Computed values

Crystal  Symmetry  Method  Result
spinel MgTe<sub>4</sub>Y<sub>2</sub>  -  Boltzmann equation in r2SCAN  proportion of κ<sub>L</sub> due to wave-like phonon tunnelling at 300 K (Boltzmann equation, r2SCAN) 3.15 %; ratio of maximum to minimum directional lattice thermal conductivity at 300 K from the Boltzmann transport equation with the r2SCAN functional 1.00; worst-direction phonon thermal conductivity k<sub>ph</sub> at 300 K (Boltzmann transport, r2SCAN) 3.87 W/mK; average phonon broadening relative to mode frequency at 300 K from the BTE with the r2SCAN functional 1.12 %; r2SCAN direction-averaged lattice thermal conductivity κ<sub>L</sub> at 300 K 3.87 W/mK
Mg<sub>7</sub>N<sub>6</sub>Si  Ibam  Boltzmann equation in r2SCAN  proportion of κ<sub>L</sub> due to wave-like phonon tunnelling at 300 K (Boltzmann equation, r2SCAN) 10.36 %; ratio of maximum to minimum directional lattice thermal conductivity at 300 K from the Boltzmann transport equation with the r2SCAN functional 1.26; worst-direction phonon thermal conductivity k<sub>ph</sub> at 300 K (Boltzmann transport, r2SCAN) 7.38 W/mK; average phonon broadening relative to mode frequency at 300 K from the BTE with the r2SCAN functional 1.89 %; directionally averaged lattice thermal conductivity κ<sub>L</sub> at 300 K from the r2SCAN phonon BTE 8.58 W/mK